First-principles data

NiSi2 (Fm-3m), antisite disorder, long-range order parameter 0.89, where 1 is ordered and 0 random / PBEsol / minimum Ni–Ni nearest-neighbor distance 2.41 Å / shortest Ni–Si distance 2.21 Å / minimum Si–Si nearest-neighbor distance 2.39 Å
NiAl (#221), vacancies created by randomly removing Ni atoms, 6.1 per 100 lattice sites, or 12% of the Ni sites / PBEsol / minimum Ni–Ni nearest-neighbor distance 2.72 Å / shortest Ni–Al distance 2.40 Å / minimum Al–Al nearest-neighbor distance 2.67 Å